orthorhombic NiSi (111) covered by cubic V (110) | r²SCAN+rVV10 | work of interfacial separation 5.06 J/m² | shortest distance across the interface 2.37 Å | Φ(V) − Φ(NiSi) 0.0976 eV
monoclinic Y2Si2O7 (010) covered by cubic InSb (110) | r²SCAN+rVV10 | work of interfacial separation 0.503 J/m² | shortest distance across the interface 2.19 Å | interfacial dipole shift 1.74 eV
P63/mmc Ta2AlC(0001) on F-43m CdS(111)A | r²SCAN+rVV10 (remark: this method failed a lab check: work of separation) | work of interfacial separation 3.13 J/m²
tetragonal CuGaS2 (110) covered by cubic KBr (110) | r²SCAN+rVV10 | work of interfacial separation 0.334 J/m² | shortest distance across the interface 2.43 Å | interfacial dipole shift -1.27 eV
orthorhombic SrSi6N8 (100) covered by tetragonal TiAl3 (101), fit 2 | r²SCAN+rVV10 (remark: this method failed a lab check: work of separation) | work of interfacial separation 3.00 J/m²
rhombohedral Cr2O3 (01-12) covered by orthorhombic AlGaN2 (100) [wurtzite (11-20)] | r²SCAN+rVV10 | work of interfacial separation 3.60 J/m² | shortest distance across the interface 1.83 Å | interfacial dipole shift 0.0882 eV
tetragonal AgInSe2 (101) covered by hexagonal Ti2GaC (10-10) | r²SCAN+rVV10 (remark: this method failed a lab check: work of separation) | work of interfacial separation 1.44 J/m²
rhombohedral NaHoS2 (10-14) covered by cubic Ag (100) | r²SCAN+rVV10 (remark: this method failed a lab check: work of separation) | work of interfacial separation 0.776 J/m²
tetragonal InGaSb2 (100) [zincblende (110)] covered by rhombohedral CuAlO2 (01-12) | r²SCAN+rVV10 | work of interfacial separation 0.401 J/m² | shortest distance across the interface 2.39 Å | interfacial dipole shift -0.113 eV
orthorhombic MoO3 (100) covered by tetragonal InGaP2 (100) [zincblende (110)] | r²SCAN+rVV10 | work of interfacial separation 0.463 J/m² | shortest distance across the interface 2.29 Å | interfacial dipole shift -1.48 eV
hexagonal Ru (10-10) covered by tetragonal Y2BiO2 (101) | r²SCAN+rVV10 | work of interfacial separation 2.09 J/m² | shortest distance across the interface 2.17 Å | Φ(Y2BiO2) − Φ(Ru) -1.23 eV
monoclinic ScAl3N4 (010) [wurtzite (11-20)] covered by tetragonal Sn (100) | r²SCAN+rVV10 (remark: this method failed a lab check: work of separation) | work of interfacial separation 0.961 J/m²
P63/mmc Hf2S(10-10) on P3121 Te(10-10), fit 2 | r²SCAN+rVV10 (remark: this method failed a lab check: work of separation) | work of interfacial separation 1.75 J/m²
cubic ScS (100) covered by cubic Li (100) | r²SCAN+rVV10 | work of interfacial separation 0.791 J/m² | shortest distance across the interface 2.26 Å | Φ(Li) − Φ(ScS) 0.309 eV
monoclinic ZrS3 (001) covered by cubic CsCl (110) | r²SCAN+rVV10 | work of interfacial separation 0.230 J/m² | shortest distance across the interface 3.56 Å | interfacial dipole shift -0.185 eV
cubic LaAlO3 (110) covered by cubic Ca3SnO (110) | r²SCAN+rVV10 | work of interfacial separation 0.841 J/m² | shortest distance across the interface 2.27 Å | interfacial dipole shift -0.619 eV